{"formula": "MgO (magnesium oxide)", "case": "boron-for-magnesium substitution next to a sodium-for-magnesium substitution, charge -1, Cs symmetry", "xc": "r2SCAN meta-GGA", "average distance between the defect B atom and 2 neighboring O atoms [Å]": 1.527, "average distance between the defect Na atom and 5 neighboring O atoms [Å]": 2.180, "total spin magnetic moment [Bohr magnetons]": 1}